Compound; Space group; System; Functional; Remark; Substitutional energy [eV]
TiNbRu2; Fm-3m; Ag substituting for Ru, 1 in 16; LDA; doubtful: it includes the strain energy of another functional's geometry; 1.62
Ga2Al2SiO8; Cm; Ge substituting for Al (6-fold site), 1 in 4; PBEsol+D3(BJ); doubtful: it includes the strain energy of another functional's geometry; 5.77
magnesium oxide; -; Mg-site Li, on 1 of 16 sublattice sites; r²SCAN; -; 3.80
tetragonal SnGe3Se8; P-4; Ge-site Bi (site 1 of 2), on 1 of 6 sublattice sites; r²SCAN; doubtful: it includes the strain energy of another functional's geometry; 1.20
trigonal Mg2Cd4Se3Te3; P3m1; Cd-site Sb (site 2 of 4), on 1 of 12 sublattice sites; MACE-MPA-0 (machine-learned potential); -; 1.90
orthorhombic W2GeSi3; Fdd2; Si-site Sn (next to 3 Ge, 2 Si and 5 W), on 1 of 12 sublattice sites; LDA; -; 1.90
tetragonal Mo3B2; P4/mbm; B-site Ga, on 1 of 12 sublattice sites; PET-OMat-S (machine-learned potential); -; 2.20
trigonal CaZn2Sb2; P-3m1; Zn-site In, on 1 of 12 sublattice sites; PET-OMat-S (machine-learned potential); -; 0.50
rhombohedral InGaO3; R-3; Ga-site Zn, on 1 of 8 sublattice sites; PBE; -; 2.89
Heusler LuAu2In; -; In-site Al, on 1 of 8 sublattice sites; AM05; doubtful: it includes the strain energy of another functional's geometry; -0.23
orthorhombic In3GaP4; Amm2; In-site Cd (site 2 of 2), on 1 of 12 sublattice sites; PBEsol; -; 0.98
α-copper indium diselenide; -; In-site Ga, on 1 of 8 sublattice sites; PBEsol; -; -0.12
trigonal NbWS2Se2; P3m1; Nb-site Sb, on 1 of 4 sublattice sites; PBE+D3(BJ); -; 4.24
defect chalcopyrite mercury thiogallate; -; Hg-site Zn, on 1 of 5 sublattice sites; SevenNet-l3i5 (machine-learned potential); -; -1.27
tetragonal K2MnV2O7; P-421m; vanadium-site Zr, on 1 of 4 sublattice sites; LAK; doubtful: it includes the strain energy of another functional's geometry; -0.23
calcite-type gallium borate; -; Ga-site Si, on 1 of 8 sublattice sites; LDA; doubtful: it includes the strain energy of another functional's geometry; 0.82
trigonal TiMoN2; P3m1; Mo-site In (site 2 of 2), on 1 of 8 sublattice sites; MACE-MPA-0 (machine-learned potential); -; 3.53
trigonal WMoSTe3; P3m1; Mo-site Nb, on 1 of 4 sublattice sites; rev-vdW-DF2; doubtful; -0.98
SiGe; Cm; Bi substituting for Ge (site 3 of 6), 1 in 18; optB86b-vdW; doubtful: it includes the strain energy of another functional's geometry; 1.15
Pd3P2S8; P-3m1; As substituting for P, 1 in 4; LDA; doubtful: it includes the strain energy of another functional's geometry; 1.31
Al4P3Sb; P1; Ge substituting for P (site 2 of 3), 1 in 12; r2SCAN+D3(BJ); doubtful: it includes the strain energy of another functional's geometry; 2.16
cubic Ba2AgSb; Fm-3m; Sb-site Se, on 1 of 8 sublattice sites; MACE-MPA-0 (machine-learned potential); -; -0.63
Cd2Zn2SeTe3; R3m; S substituting for Se, 1 in 4; MACE-MPA-0 (machine-learned potential); -; 0.04
monoclinic Al3B5N8; Cm; N-site S (site 4 of 6), on 1 of 16 sublattice sites; r²SCAN; doubtful: it includes the strain energy of another functional's geometry; 5.57